DFT results

According to CCSD(T)//ωB97X-D3(BJ), the gas-phase ion-pair formation e⁻ + AlHMe2 → AlHMe⁺ + CH3⁻ + e⁻ (remark: not checked against measurements) has a 0 K thermochemical threshold energy of 10.06 eV.
According to HISS + transition-state theory with a kT/h prefactor, an ordinary bond between two Si atoms near the boundary between SiO2 and Si0.75Ge0.25(001) epitaxially strained to Si (1.6 Å into the Si0.75Ge0.25 from interface 1, total charge 0, reaction: Si-Si + H2 → Si-H + H-Si) (remark: one path at one site in one model; the reactants have a lower arrangement; not checked against measurements) has a decadic logarithm of the forward rate constant in 1/s, corrected for zero-point energy, at 125 °C of -9.9 and a decadic logarithm of the forward rate constant in 1/s, corrected for zero-point energy, at 400 °C of -0.3.
According to RPBE, Al4 cluster on Pt(111) (before reaction with the surface) (remark: the same calculation in r2SCAN+rVV10 missed its lab check; a larger cell may hold a lower, longer shape; rests on an intact structure that is metastable against reacting with the surface) has an energy of the heaped or upright form less the flat-lying form of 1.32 eV.
At the ωB97M-V//ωB97X-D3(BJ) level, the gas-phase dissociative electron attachment e⁻ + MoCl4(OiPr) → MoCl4 + OiPr⁻ (remark: not checked against measurements) shows a 0 K thermochemical threshold energy of 0.60 eV.
According to r2SCAN+rVV10, monoclinic (P21/c) Hf0.5Zr0.5O2 with Ce on 6.25% of the cation sites (clamped to the polar phase's (111) plane at +2% biaxial strain, in its own lowest orientation, one quasi-random Hf15Zr15Ce2O64 cell) has a mean atomic charge of Ce from Bader analysis of 2.40 e, a mean atomic charge of Hf from Bader analysis of 2.72 e, a mean atomic charge of Zr from Bader analysis of 2.68 e and a mean atomic charge of O from Bader analysis of -1.34 e.
According to RPBE//rev-vdW-DF2, CH3OH adsorbed on Mo(110) precovered with 2.3 (Cp) per nm² (1.75 nm² cell) (remark: the same calculation in rev-vdW-DF2 missed its lab check on clean surfaces; the clean surface's cell may differ in width) has a change in adsorption energy relative to the clean surface (positive = weaker binding) of 0.40 eV.
According to r2SCAN on r2SCAN+rVV10 geometries, 2H-WSe2 (P63/mmc) substitutionally doped with niobium to 3.2×10²⁰ cm⁻³ (2% of the tungsten sites) (bulk layered material, ordered neutral dopants, lattice constants fixed at pristine r2SCAN+rVV10 values, SOC neglected) (remark: the same calculation in HSE06 missed its lab check) has an optical effective mass of the undoped host at the same hole concentration in the rigid-band approximation of 0.855 m_e and an unscreened plasma energy of the undoped host in the rigid-band approximation at the same hole concentration of 0.721 eV.
According to r2SCAN-D4//PBE0-D3(BJ), the gas-phase reaction Al(CH3CH(CH2)CH3)2(CH2CHCH2) → Al(CH3CH(CH2)CH3)(CH2CHCH2) + CH3CH(CH2)CH3 (remark: not checked against measurements) has an enthalpy change for the reaction at 298 K of 278.9 kJ/mol.
According to PBE0-D3(BJ)//ωB97X-D3(BJ), the dissociative attachment of a free electron to WH2Cl3 (gas phase, products WH2Cl2⁻ and Cl) (remark: not checked against measurements; a structure keeps a stray imaginary mode) has a 0 K thermochemical threshold energy of 1.85 eV.
According to r2SCAN on PBEsol geometries, randomly placed interstitial O atoms in CoSi2 [Fm-3m] (12.1 per 100 lattice sites) has a density of states at the Fermi level of 0.25 states/(eV atom).
According to transition-state theory on RPBE with PBEsol's prefactor, one adsorbed Rh atom at an A-type step (square microfacet) of Rh(111) with an alternating Rh–Ta step edge (remark: the same calculation in r2SCAN+rVV10 missed its lab check on barriers; the added element's arrangement is assumed) has a rate constant k(25 °C) per path for terrace hops of 6.7e+08 s⁻¹, a rate constant k(100 °C) per path for terrace hops of 3.4e+09 s⁻¹, a rate constant k(250 °C) per path for terrace hops of 2.2e+10 s⁻¹ and a rate constant k(400 °C) per path for terrace hops of 6.1e+10 s⁻¹.
According to transition-state theory with Eckart tunneling on r2SCAN-D4//ωB97X-D3(BJ), the gas-phase ligand exchange Ru(Me-amd)2(CO)2 + SiH2Cl2 → Ru(Me-amd)Cl(CO)2 + SiH2ClN(C(CH3)(NCH3))(CH3) (Me-amd: N,N'-dimethylacetamidinate) (remark: not checked against measurements; overstated, as the saddle lies below the reactants) has a log10(k_∞/cm³ molecule⁻¹ s⁻¹) at 100 °C of -19.6, a log10(k_∞/cm³ molecule⁻¹ s⁻¹) at 200 °C of -18.9, a log10(k_∞/cm³ molecule⁻¹ s⁻¹) at 300 °C of -18.5 and a log10(k_∞/cm³ molecule⁻¹ s⁻¹) at 400 °C of -18.1.
According to scalar-relativistic Hartree-Fock, a neutral Te atom interacting with a neutral Lu atom in vacuum (lowest electronic state found, head-on collision, vs. center-of-mass energy) (remark: not checked against measurements) has a distance of closest approach r_0 at E = 1 eV of 2.138 Å, a distance of closest approach r_0 at E = 3 eV of 2.047 Å, a distance of closest approach r_0 at E = 10 eV of 1.851 Å, a distance of closest approach r_0 at E = 30 eV of 1.587 Å, a distance of closest approach r_0 at E = 100 eV of 1.263 Å and a distance of closest approach r_0 at E = 300 eV of 0.991 Å.
At the HSE06 on r2SCAN geometries level, a Zn atom (neighbours O at 1.91, 1.96 and 1.96 Å; nearest metal Ga at 2.61 Å; 4.74 Å from the defect) at an O vacancy holding one H (charge 0; as H on metal; the missing O was bonded to 1 In, 1 Ga and 2 Zn; nearest metals Zn at 1.7 Å, Zn at 1.9 Å, Ga at 2.2 Å, In at 2.4 Å and Ga at 3.5 Å) in amorphous In-Ga-Zn oxide (In:Ga:Zn = 1:4:1) (remark: not checked against measurements; a learned potential made the glass; the isotropic part lacks core polarization; this form is never the stable one in HSE06) shows an A_iso(⁶⁷Zn) of 183 MHz, a zinc-67 principal hyperfine parameter A of smallest magnitude of 171 MHz, a ⁶⁷Zn hyperfine tensor eigenvalue of second-largest magnitude of 172 MHz and a ⁶⁷Zn hyperfine coupling A_zz (largest-magnitude principal value) of 206 MHz.
According to LAK on r2SCAN geometries, a Zn atom (bonded to 5 O; 3.23 Å from the defect) at interstitial H (charge +1; as a hydroxyl; nearest metals Zn at 2.4 Å, Zn at 2.4 Å, Zn at 2.4 Å, Zn at 2.5 Å and Zn at 2.5 Å) in amorphous In-Zn oxide (In:Zn = 1:5) (remark: such values missed their lab check; a learned potential made the glass) has a ⁶⁷Zn C_Q of 18.3 MHz.
According to rev-vdW-DF2, Pt_2 on single-layer WSe2 (before reaction with the surface) (remark: the same calculation in r2SCAN+rVV10 missed its lab check; the flat form isn't level) has an energy of the heaped or upright form less the flat-lying form of 0.20 eV.
According to GGA-PBEsol, tetragonal P42/nmc ZrO2 with Er substituting 6.25% of the cation sites and charge-compensating vacancies on 1.56% of the O sites (cell and ions relaxed to zero stress, single Zr30Er2O63 SQS cell) (remark: the same calculation in r2SCAN+rVV10 missed its lab check) has a total energy difference with respect to the polar Pca2_1 polymorph of -1.6 meV per formula unit.
According to HSE06 ΔSCF on r2SCAN+rVV10 geometries, a Br atom (in Br3Hf; bonded to Hf; one of 2 alike) of reacted HfBr4 (split into Br3Hf (on O and Si) and Br (on Si)) on dried amorphous SiO2 surface with strained, exposed Si and a free OH density of 1.4 nm⁻² (areal coverage of 0.69 per square nanometer) (remark: its lab check passed, but had no case like this; one small patch, and a learned potential made the glass; the surface is metastable, as it has a lower form; other products may be lower) has a binding energy E_b of the bromine 3d5/2 level with respect to the vacuum level of the surface without adsorbates (calibrated to one measured line) of 74.53 eV.
According to r2SCAN on HSE06 geometries, a vacancy–H defect pair (V_Si–H_i) in 4H-SiC [#186] (4H polytype, charge 0, spin 3/2, on the hexagonal site of Si, about C3v symmetry, nucleus: Si with 4 C at 1.84 to 1.89 Å, 1.84 Å from the atom with the most spin, mean of 6 alike) (remark: a state with opposed spins is lower; not HSE06's ground state) has a spin-up minus spin-down electron count in the atom's Voronoi cell of 0.006 electrons.
According to r2SCAN+rVV10, Hf0.25Zr0.75O2:Ce (Pca2₁, Ce on 6.25% of cation sites) (σ = 0, Zr23Hf7Ce2O64 SQS (one configuration), monodomain, direction 1 = longest axis, direction 3 = +P defined from the fluorite structure) (remark: not checked against measurements) has an elastic stiffness coefficient c11 (Voigt notation) of 371 GPa, an elastic stiffness coefficient c22 (Voigt notation) of 386 GPa, an elastic stiffness coefficient c33 (Voigt notation) of 373 GPa, an elastic stiffness coefficient c23 (Voigt notation) of 129 GPa, an elastic stiffness coefficient c13 (Voigt notation) of 114 GPa and an elastic stiffness coefficient c12 (Voigt notation) of 149 GPa.
At the r²SCAN level, wurtzite-structure GaN containing 16.7 at.% calcium and 16.7 at.% zirconium relative to total cations (0 GPa, Ga32Ca8Zr8N48 quasirandom supercell, single configuration, one polar domain) (remark: the same calculation in r2SCAN+rVV10 missed its lab check) shows a piezoelectric charge constant d33 of 11.5 pm/V, a piezoelectric charge constant d31 of -5.1 pm/V, a piezoelectric charge constant d15 of -4.4 pm/V and an effective d33,f of a film clamped by its substrate, along c of 6.37 pm/V.
According to rev-vdW-DF2//r2SCAN+rVV10, the reaction [C3H4F3S]* + MoO2Cl2 → Cl* + [C3H4F3S]MoO2Cl at a full inhibitor layer of CF3C2H4SH (bound by CF3C2H4SH + OH* → C3H4SF3* + H2O; 2.7 per nm²) on amorphous Al2O3 with 7.2 OH/nm² (1.11 nm² supercell) (remark: not checked against measurements; one patch of a glass that a learned potential made; the slab has a lower form) has an E(separated products) − E(separated reactants) of -0.06 eV.
At the PBEsol on HSE06 geometries level, a W interstitial in Si (charge +1, spin 1/2, about C3v symmetry, nucleus: Si with 4 Si at 2.36 to 2.47 Å and 1 W at 2.73 Å, 2.73 Å from the atom with the most spin, mean of 3 alike) (remark: sensitive to the k-mesh; the isotropic part lacks core polarization) shows a Si-29 contact hyperfine constant of -4.37 MHz and a ²⁹Si dipolar hyperfine coupling T (A∥ = a_iso + 2T) of -5.41 MHz.
According to r2SCAN+rVV10, layered hexagonal (held flat) ZnO with uncompensated vacancies on 4.17% of the O sites (fully relaxed Zn48O46 supercell) (remark: the same calculation in HSE06 missed its lab check) has a computed energy band gap (counting any defect levels) of 1.6 eV.